## Hf6Al3C2N (C2/m)
r²SCAN results
formation energy: -0.89 eV/atom

## tetragonal MgPbSSe (P4/mmm)
PET-MAD-S 1.6 (machine-learned potential) results
formation energy: -0.95 eV/atom

## rhombohedral MoB₃ (molybdenum triboride) (R-3m)
PBEsol results
formation energy: -0.35 eV/atom

## cubic KNaTa₂O₆ (Fm-3m)
LDA results
formation energy: -3.08 eV/atom

## tetragonal Ti₂InAl (I-4m2)
rev-vdW-DF2 results
formation energy: -0.22 eV/atom

## tetragonal Zr₄RhIn (P4/mmm)
PBEsol results
formation energy: -0.40 eV/atom

## rhombohedral Y₂Ir₃Ga (R-3m)
SCAN+rVV10 results
remark: doubtful: it includes the strain energy of another functional's geometry
formation energy: -0.96 eV/atom

## RbK2NaI4 (P2/m)
TM results
formation energy: -1.62 eV/atom

## LaAgCu4 (F-43m)
r2SCAN+SOC results
formation energy: -0.15 eV/atom

## trigonal CaPd₂AgZn₂ (P-3m1)
SevenNet-l3i5 (machine-learned potential) results
formation energy: -0.48 eV/atom

## tetragonal FePd₂Cu (P4/mmm)
PET-OMat-S (machine-learned potential) results
formation energy: -0.10 eV/atom

## TiNbPt6 (P4/mmm)
HSE06 results
formation energy: -0.82 eV/atom

## Mg3Y3PtSi2 (P-62m)
HSE06 results
remark: doubtful: it includes the strain energy of another functional's geometry
formation energy: -0.88 eV/atom

## orthorhombic NaLi₂F₃ (Immm)
HSE06 results
formation energy: -2.94 eV/atom

## HfSnPtSe6 (Cm)
r²SCAN results
remark: doubtful: it includes the strain energy of another functional's geometry
formation energy: -0.78 eV/atom

## NaCuHgSiSSe3 (P1)
PBEsol results
formation energy: -0.47 eV/atom

## monoclinic Li₂ZnSiS₂Se₂ (C2)
MACE-MPA-0 (machine-learned potential) results
formation energy: -0.91 eV/atom

## orthorhombic SrAg₂GaIn (Imm2)
r²SCAN results
formation energy: -0.34 eV/atom

## hexagonal Cu₆SnGe (P-6m2)
r²SCAN results
formation energy: 0.04 eV/atom

## monoclinic Li₂SiSeS₂ (Cc)
r2SCAN+D3(BJ) results
formation energy: -1.19 eV/atom

## tetragonal MgZr₂Au₃ (P4/mmm)
SevenNet-l3i5 (machine-learned potential) results
formation energy: -0.54 eV/atom

## rhombohedral MgPb₂ZnTe₄ (R3m)
r²SCAN results
formation energy: -0.52 eV/atom

## RbYTe2 (R3m)
optB88-vdW results
remark: doubtful: it includes the strain energy of another functional's geometry
formation energy: -1.48 eV/atom

## SrAg2Se2 (I4/mmm)
r²SCAN results
formation energy: -0.95 eV/atom